Calculated properties

Task: estimate the HSE06 on r2SCAN geometries result for an O atom (bonded to 2 In, 1 Ga and 1 Zn; 2.85 Å from the defect) at an O vacancy holding two H (charge 0; as two H on metals; the missing O was bonded to 2 In and 1 Ga; nearest metals Ga at 1.9 Å, In at 2.0 Å, In at 2.5 Å, Zn at 3.1 Å and Ga at 3.4 Å) in InGaZnO4 (amorphous, quench rate = 3 K/ps) (remark: such values missed their lab check; a learned potential made the glass).
Answer: quadrupole coupling C_Q of ¹⁷O 4.49 MHz